First-principles data

1. monoclinic S6 Ti1 Zr2 (space group C2/m): HSE06+D3 theoretical smallest direct gap 1.489 eV
2. cubic Ga1 Pd1 Y2 (space group Fm-3m), (110) face, 9.9 Å thin film: r2SCAN density of states within about 0.2 eV of the Fermi level 0.476 states/eV per atom